Computed values

r2SCAN meta-GGA run on a-InGaZnO (In:Ga:Zn = 2:1:1), O atom (of a hydroxyl; neighbours Ga at 1.88 Å (which has 4 O), Ga at 1.92 Å (5 O); H at 0.981 Å; 0.98 Å from the defect) at interstitial H (charge +1; as a hydroxyl; nearest metals Ga at 2.4 Å, Ga at 2.6 Å, Ga at 2.8 Å, In at 3.1 Å and Zn at 3.1 Å) (remark: such values missed their lab check; a learned potential made the glass; the sign means little, as η is near 1) finished: quadrupole coupling C_Q of ¹⁷O = 7.36 MHz, field-gradient asymmetry η = 0.84
HSE06 on r²SCAN geometries run on a-InGaZnO (In:Ga:Zn = 1:3:2), O atom (bonded to 1 In, 1 Ga and 2 Zn; 2.74 Å from the defect) at interstitial H (charge -1; as H on metal; nearest metals Ga at 1.8 Å, In at 1.9 Å, Ga at 3.1 Å, Ga at 3.3 Å and Ga at 3.3 Å) (remark: such values missed their lab check; a learned potential made the glass; usually not the lowest form at this charge; includes a lasting rearrangement of the glass) finished: quadrupole coupling C_Q of ¹⁷O = -2.04 MHz
r2SCAN meta-GGA run on amorphous Ga-Zn oxide (Ga:Zn = 2:1), O atom (bonded to 2 Ga and 1 Zn; 3.22 Å from the defect) at interstitial H (charge +1; as a hydroxyl; nearest metals Ga at 2.3 Å, Zn at 2.5 Å, Zn at 2.5 Å, Ga at 2.9 Å and Ga at 3.1 Å) (remark: such values missed their lab check; a learned potential made the glass) finished: quadrupole coupling C_Q of ¹⁷O = 5.67 MHz, field-gradient asymmetry η = 0.70
LAK on r²SCAN geometries run on amorphous In-Ga-Zn oxide (In:Ga:Zn = 1:3:6), O atom (bonded to 2 Ga and 1 Zn; 3.45 Å from the defect) at an O vacancy (charge +2; the missing O was bonded to 1 In and 3 Zn; nearest metals Zn at 2.2 Å, Zn at 2.2 Å, Zn at 2.3 Å, In at 2.4 Å and Zn at 3.0 Å) (remark: such values missed their lab check; a learned potential made the glass; includes a lasting rearrangement of the glass; the sign means little, as η is near 1) finished: quadrupole coupling C_Q of ¹⁷O = 5.01 MHz
HSE06 on r²SCAN geometries run on a-InGaZnO (In:Ga:Zn = 10:1:1), O atom (bonded to 3 In; 3.00 Å from the defect) at interstitial H (charge -1; as a hydroxyl; nearest metals In at 2.7 Å, In at 2.8 Å, Zn at 2.9 Å, In at 3.2 Å and In at 3.3 Å) (remark: such values missed their lab check; a learned potential made the glass; it may ionize in a larger cell; metals trap two of the electrons, and in HSE06 such forms are almost never as stable as charge +1) finished: quadrupole coupling C_Q of ¹⁷O = 4.28 MHz
r²SCAN with semicore states run on non-crystalline Ga2O3, O atom (bonded to 3 Ga at 1.85 to 1.92 Å) (the lower in coupling of 2 such), sample 6, generated by quenching, no defect introduced (remark: such values missed their lab check; a learned potential made the glass) finished: quadrupole coupling C_Q of ¹⁷O = 5.48 MHz
HSE06 on r²SCAN geometries run on a-InGaZnO (In:Ga:Zn = 3:1:1), O atom (bonded to 4 In; 2.36 Å from the defect) at an O vacancy with one H 2.9 Å away (charge -1; as H on metal; the missing O was bonded to 2 In, 1 Ga and 1 Zn; the metals nearest to the vacant site are In at 1.4 Å, Ga at 1.7 Å, In at 2.5 Å, Zn at 2.5 Å and In at 3.6 Å) (remark: such values missed their lab check; a learned potential made the glass; metals trap two of the electrons, and in HSE06 such forms are almost never as stable as charge +1) finished: quadrupole coupling C_Q of ¹⁷O = 2.35 MHz
LAK on r²SCAN geometries run on amorphous oxide of In and Zn in the atomic ratio 2:1, O atom (bonded to 3 In and 1 Zn at 2.11 to 2.22 Å), sample 7, generated by quenching, no defect introduced (remark: such values missed their lab check; a learned potential made the glass) finished: quadrupole coupling C_Q of ¹⁷O = 2.64 MHz
r2SCAN meta-GGA run on amorphous oxide of Ga and Zn in the atomic ratio 1:5, O atom (bonded to 4 Zn; 3.19 Å from the defect) at an O vacancy (charge +2; the missing O was bonded to 4 Zn; nearest metals Zn at 2.3 Å, Zn at 2.4 Å, Zn at 2.6 Å, Zn at 3.3 Å and Zn at 3.4 Å) (remark: such values missed their lab check; a learned potential made the glass) finished: quadrupole coupling C_Q of ¹⁷O = -3.36 MHz, field-gradient asymmetry η = 0.27
r2SCAN meta-GGA run on amorphous oxide of In and Ga in the atomic ratio 1:2, O atom (bonded to 3 Ga; 2.37 Å from the defect) at an O vacancy (charge 0; the missing O was bonded to 3 Ga; nearest metals Ga at 1.4 Å, Ga at 1.6 Å, Ga at 2.3 Å, In at 3.2 Å and In at 3.7 Å) (remark: such values missed their lab check; a learned potential made the glass; includes a lasting rearrangement of the glass) finished: quadrupole coupling C_Q of ¹⁷O = 5.44 MHz, field-gradient asymmetry η = 0.49
LAK on r²SCAN geometries run on amorphous oxide of In and Zn in the atomic ratio 1:2, O atom (bonded to 1 In and 3 Zn; to 4 Zn without the defect; 2.74 Å from the defect) at interstitial H (charge -1; as H on metal; nearest metals Zn at 1.6 Å, In at 2.2 Å, Zn at 2.4 Å, In at 3.1 Å and Zn at 3.1 Å) (remark: such values missed their lab check; a learned potential made the glass; usually not the lowest form at this charge) finished: quadrupole coupling C_Q of ¹⁷O = 3.18 MHz
HSE06 on r²SCAN geometries run on amorphous oxide of In and Zn in the atomic ratio 5:1, O atom (bonded to 4 In; 3.56 Å from the defect) at an O vacancy holding two H (charge +2; as one H on metal and a hydroxyl; the missing O was bonded to 3 In; nearest metals In at 1.9 Å, In at 2.2 Å, In at 2.7 Å, In at 3.1 Å and In at 3.3 Å) (remark: such values missed their lab check; a learned potential made the glass) finished: quadrupole coupling C_Q of ¹⁷O = 1.84 MHz
LAK on r²SCAN geometries run on amorphous In-Ga oxide (In:Ga = 1:5), O atom (bonded to 1 In and 2 Ga at 1.80 to 2.18 Å), defect-free, quenched sample 6 (remark: such values missed their lab check; a learned potential made the glass) finished: quadrupole coupling C_Q of ¹⁷O = 4.82 MHz
HSE06 on r²SCAN geometries run on a-InGaZnO (In:Ga:Zn = 2:1:3), O atom (bonded to 1 In, 1 Ga and 2 Zn; 3.94 Å from the defect) at an O vacancy holding two H (charge +2; as one H on metal and a hydroxyl; the missing O was bonded to 2 In and 2 Zn; nearest metals In at 2.1 Å, In at 2.2 Å, Zn at 2.6 Å, Zn at 3.1 Å and Zn at 3.2 Å) (remark: such values missed their lab check; a learned potential made the glass) finished: quadrupole coupling C_Q of ¹⁷O = 3.33 MHz
LAK on r²SCAN geometries run on amorphous oxide of Ga and Zn in the atomic ratio 1:2, O atom (bonded to 1 Ga and 3 Zn; 3.76 Å from the defect) at interstitial H (charge -1; as a hydroxyl; nearest metals Zn at 2.2 Å, Zn at 2.4 Å, Zn at 2.4 Å, Zn at 2.5 Å and Zn at 2.6 Å) (remark: such values missed their lab check; a learned potential made the glass; metals trap two of the electrons, and in HSE06 such forms are almost never as stable as charge +1; includes a lasting rearrangement of the glass) finished: quadrupole coupling C_Q of ¹⁷O = 2.48 MHz
r2SCAN meta-GGA run on amorphous In-Ga-Zn oxide (In:Ga:Zn = 5:1:3), O atom (bonded to 2 In and 1 Zn; 3.83 Å from the defect) at an O vacancy holding one H (charge +1; as H on metal; the missing O was bonded to 1 In, 1 Ga and 1 Zn; nearest metals Ga at 1.7 Å, Zn at 1.8 Å, In at 2.3 Å, Zn at 3.4 Å and In at 3.5 Å) (remark: such values missed their lab check; a learned potential made the glass) finished: quadrupole coupling C_Q of ¹⁷O = 4.39 MHz, field-gradient asymmetry η = 0.16
r2SCAN meta-GGA run on amorphous In-Ga oxide (In:Ga = 2:1), O atom (bonded to 3 In; to 4 In without the defect; 3.01 Å from the defect) at interstitial H (charge -1; as a hydroxyl; nearest metals In at 2.5 Å, Ga at 2.7 Å, In at 2.8 Å, In at 2.8 Å and Ga at 2.9 Å) (remark: such values missed their lab check; a learned potential made the glass; it may ionize in a larger cell; metals trap two of the electrons, and in HSE06 such forms are almost never as stable as charge +1; includes a lasting rearrangement of the glass) finished: quadrupole coupling C_Q of ¹⁷O = 5.19 MHz, field-gradient asymmetry η = 0.66
LAK on r²SCAN geometries run on a-InGaZnO (In:Ga:Zn = 5:1:6), O atom (bonded to 3 In and 1 Zn; 2.89 Å from the defect) at interstitial H (charge +1; as a hydroxyl; nearest metals In at 2.6 Å, Zn at 2.7 Å, In at 2.8 Å, In at 2.8 Å and Ga at 2.9 Å) (remark: such values missed their lab check; a learned potential made the glass) finished: quadrupole coupling C_Q of ¹⁷O = 1.53 MHz
LAK on r²SCAN geometries run on amorphous InGaZnO4 (cooled at 3 K/ps), O atom (bonded to 1 In, 1 Ga and 1 Zn; 3.17 Å from the defect) at an O vacancy with one H 2.9 Å away (charge -1; as H on metal; the missing O was bonded to 3 In; the metals nearest to the vacant site are In at 1.9 Å, In at 1.9 Å, In at 2.0 Å, Zn at 2.9 Å and Ga at 3.5 Å) (remark: such values missed their lab check; a learned potential made the glass; metals trap two of the electrons, and in HSE06 such forms are almost never as stable as charge +1; includes a lasting rearrangement of the glass) finished: quadrupole coupling C_Q of ¹⁷O = 3.70 MHz
HSE06 on r²SCAN geometries run on amorphous oxide of Ga and Zn in the atomic ratio 1:1, O atom (bonded to 2 Ga and 1 Zn; 3.13 Å from the defect) at interstitial H (charge -1; as H on metal; nearest metals Zn at 1.6 Å, Zn at 1.7 Å, Ga at 2.8 Å, Ga at 3.3 Å and Zn at 3.4 Å) (remark: such values missed their lab check; a learned potential made the glass; usually not the lowest form at this charge; includes a lasting rearrangement of the glass) finished: quadrupole coupling C_Q of ¹⁷O = 5.30 MHz
HSE06 on r²SCAN geometries run on amorphous oxide of In and Zn in the atomic ratio 1:3, O atom (bonded to 2 In and 2 Zn; 3.23 Å from the defect) at an O vacancy (charge +2; the missing O was bonded to 2 In and 2 Zn; nearest metals Zn at 2.1 Å, Zn at 2.5 Å, In at 2.5 Å, Zn at 2.9 Å and In at 2.9 Å) (remark: such values missed their lab check; a learned potential made the glass; includes a lasting rearrangement of the glass) finished: quadrupole coupling C_Q of ¹⁷O = 1.45 MHz
HSE06 on r²SCAN geometries run on a-InGaZnO (In:Ga:Zn = 1:1:2), O atom (bonded to 1 In, 1 Ga and 1 Zn; to 2 In, 1 Ga and 1 Zn without the defect; 2.43 Å from the defect) at an O vacancy with one H 3.1 Å away (charge -1; as H on metal; the missing O was bonded to 1 In, 1 Ga and 2 Zn; the metals nearest to the vacant site are In at 1.7 Å, In at 2.1 Å, Zn at 2.2 Å, Ga at 2.7 Å and Zn at 3.2 Å) (remark: such values missed their lab check; a learned potential made the glass; metals trap two of the electrons, and in HSE06 such forms are almost never as stable as charge +1; includes a lasting rearrangement of the glass) finished: quadrupole coupling C_Q of ¹⁷O = 4.58 MHz
r²SCAN with semicore states run on a-InGaZnO (In:Ga:Zn = 1:4:1), O atom (bonded to 2 Ga and 1 Zn at 1.85 to 1.99 Å), sample 8, generated by quenching, no defect introduced (remark: such values missed their lab check; a learned potential made the glass) finished: quadrupole coupling C_Q of ¹⁷O = 5.62 MHz
LAK on r²SCAN geometries run on a-InGaZnO (In:Ga:Zn = 1:2:1), O atom (bonded to 1 In, 1 Ga and 2 Zn; 3.27 Å from the defect) at interstitial H (charge +1; as a hydroxyl; nearest metals Ga at 2.5 Å, Ga at 2.5 Å, Zn at 2.9 Å, In at 3.0 Å and In at 4.0 Å) (remark: such values missed their lab check; a learned potential made the glass; includes a lasting rearrangement of the glass) finished: quadrupole coupling C_Q of ¹⁷O = 1.30 MHz
LAK on r²SCAN geometries run on amorphous oxide of Ga and Zn in the atomic ratio 5:1, O atom (bonded to 2 Ga and 1 Zn; 1.92 Å from the defect) at interstitial H (charge +1; as a hydroxyl; nearest metals Ga at 2.4 Å, Ga at 2.4 Å, Ga at 2.8 Å, Zn at 2.9 Å and Ga at 3.0 Å) (remark: such values missed their lab check; a learned potential made the glass) finished: quadrupole coupling C_Q of ¹⁷O = 4.54 MHz
HSE06 on r²SCAN geometries run on amorphous In2O3, O atom (bonded to 3 In; 2.98 Å from the defect) at an O vacancy (charge +2; the missing O was bonded to 3 In; nearest metals In at 2.1 Å, In at 2.2 Å, In at 2.5 Å, In at 3.4 Å and In at 3.8 Å) (remark: such values missed their lab check; a learned potential made the glass) finished: quadrupole coupling C_Q of ¹⁷O = 5.88 MHz
r²SCAN with semicore states run on a-InGaZnO (In:Ga:Zn = 3:2:1), O atom (bonded to 1 In and 2 Ga at 1.87 to 2.10 Å), sample 8, generated by quenching, no defect introduced (remark: such values missed their lab check; a learned potential made the glass) finished: quadrupole coupling C_Q of ¹⁷O = 6.16 MHz
r²SCAN with semicore states run on amorphous In-Zn oxide (In:Zn = 1:1), O atom (bonded to 3 In and 1 Zn at 1.99 to 2.38 Å), defect-free, quenched sample 7 (remark: such values missed their lab check; a learned potential made the glass; the sign means little, as η is near 1) finished: quadrupole coupling C_Q of ¹⁷O = 2.04 MHz
HSE06 on r²SCAN geometries run on a-InGaZnO (In:Ga:Zn = 1:1:4), O atom (bonded to 1 In, 1 Ga and 1 Zn; 3.95 Å from the defect) at interstitial H (charge -1; as a hydroxyl; nearest metals Zn at 2.4 Å, Ga at 2.6 Å, Zn at 2.6 Å, Ga at 2.7 Å and Zn at 2.8 Å) (remark: such values missed their lab check; a learned potential made the glass; the structure isn't a minimum in HSE06; it may ionize in a larger cell; metals trap two of the electrons, and in HSE06 such forms are almost never as stable as charge +1; includes a lasting rearrangement of the glass) finished: quadrupole coupling C_Q of ¹⁷O = 3.89 MHz
r2SCAN meta-GGA run on amorphous oxide of In and Zn in the atomic ratio 1:5, O atom (bonded to 1 In and 3 Zn; to 1 In and 4 Zn without the defect; 2.87 Å from the defect) at an O vacancy holding one H (charge +1; as H on metal; the missing O was bonded to 1 In and 3 Zn; nearest metals Zn at 2.0 Å, Zn at 2.2 Å, In at 2.6 Å, Zn at 2.7 Å and Zn at 3.2 Å) (remark: such values missed their lab check; a learned potential made the glass) finished: quadrupole coupling C_Q of ¹⁷O = -4.27 MHz, field-gradient asymmetry η = 0.14
r2SCAN meta-GGA run on amorphous In-Ga oxide (In:Ga = 1:1), O atom (bonded to 2 In and 1 Ga; 3.28 Å from the defect) at an O vacancy holding one H (charge +1; as H on metal; the missing O was bonded to 1 In and 2 Ga; nearest metals Ga at 1.9 Å, In at 2.2 Å, Ga at 2.4 Å, Ga at 2.9 Å and Ga at 3.5 Å) (remark: such values missed their lab check; a learned potential made the glass) finished: quadrupole coupling C_Q of ¹⁷O = 4.33 MHz, field-gradient asymmetry η = 0.61